| compound | symmetry | method | result | measured |
|---|---|---|---|---|
| Mn3Fe9Si4(111) surface | Amm2 | r2SCAN meta-GGA | surface formation energy 1.77 J m-2 | - |
| CuMn2AlO6 | Ibca | r2SCAN+U | formation energy -2.03 eV/atom | - |
| AlVSiO6 | I-42d | r2SCAN meta-GGA | shear elastic modulus 13 GPa; Young's modulus E 37 GPa | - |
| Ta10PdAu9N8 | Pmm2 | r2SCAN meta-GGA | volume per atom 13.6 Å3/atom | - |
| MnGa | R-3m | r2SCAN meta-GGA | volume per atom 14.6 Å3/atom | - |
| AcNiO3 | Pm-3m | r2SCAN meta-GGA | computed band gap Eg 0.00 eV | - |
| SiC (silicon carbide) | Pnma | r2SCAN meta-GGA | incompressibility 224 GPa | SiC (β (3C), F-43m): bulk modulus = 225 GPa (298 K, from elastic constants) |
| K2NaTlSn2O6 | Cm | r2SCAN meta-GGA | formation energy -1.68 eV/atom | - |